Calculated properties

r²SCAN gives AgRuO3 (space group R-3) a theoretical density of 6.72 g/cc and a cohesion energy of 4.34 eV atom⁻¹.

r²SCAN+rVV10 gives Bi$_{2}$IrVTe$_{6}$ (space group I4/mmm) a theoretical density of 8.67 g/cc, a decomposition energy (negative if stable) of 346 meV/atom, a cohesion energy of 3.29 eV atom⁻¹ and a DOS at the Fermi level of 0.56 per eV per atom.

r²SCAN+rVV10 predicts that BaInNb$_{2}$N$_{5}$ (space group Pnma) has a theoretical density of 5.86 g/cc, a decomposition energy (negative if stable) of 18 meV/atom and a cohesion energy of 5.69 eV atom⁻¹.

r²SCAN gives VRhGa2 (space group P4/mmm) a theoretical density of 8.65 g/cc, a decomposition energy (negative if stable) of 86 meV/atom, a cohesion energy of 4.38 eV atom⁻¹ and a DOS at the Fermi level of 0.35 per eV per atom.

r²SCAN predicts that BaInAlSi (space group Pmc2$_{1}$) has a theoretical density of 4.66 g/cc, a decomposition energy (negative if stable) of 37 meV/atom, a cohesion energy of 3.61 eV atom⁻¹ and a DOS at the Fermi level of 0.06 per eV per atom.

r²SCAN predicts that Zr3Mn3N (space group Fd-3m) has a theoretical density of 6.68 g/cc, a decomposition energy (negative if stable) of -7 meV/atom, a cohesion energy of 5.20 eV atom⁻¹ and a DOS at the Fermi level of 0.61 per eV per atom.

r²SCAN gives LuInF6 (space group Fm-3m) a theoretical density of 4.52 g/cc, a decomposition energy (negative if stable) of 41 meV/atom and a cohesion energy of 5.06 eV atom⁻¹.

r²SCAN+U predicts that Cu4VO4 (space group Immm) has a theoretical density of 5.82 g/cc and a decomposition energy (negative if stable) of 49 meV/atom.

r²SCAN predicts that Sc$_{4}$Mg$_{3}$Ag$_{3}$ (space group P4/mmm) has a theoretical density of 4.58 g/cc, a decomposition energy (negative if stable) of 19 meV/atom, a cohesion energy of 3.14 eV atom⁻¹ and a DOS at the Fermi level of 0.75 per eV per atom.

r²SCAN predicts that CoAlB$_{3}$O$_{7}$(OH) (space group Fmm2) has a theoretical density of 4.15 g/cc, a decomposition energy (negative if stable) of 27 meV/atom and a cohesion energy of 6.01 eV atom⁻¹.

r²SCAN gives BaLaNbO$_{5}$ (space group P3) a theoretical density of 6.37 g/cc, a decomposition energy (negative if stable) of 81 meV/atom and a cohesion energy of 6.62 eV atom⁻¹.

r²SCAN predicts that AlTaO4 (space group I41md) has a theoretical density of 7.30 g/cc, a decomposition energy (negative if stable) of 42 meV/atom and a cohesion energy of 6.99 eV atom⁻¹. In experiments on AlTaO4 (alumotantite, Pbcn), the density is 7.47 g/cm³.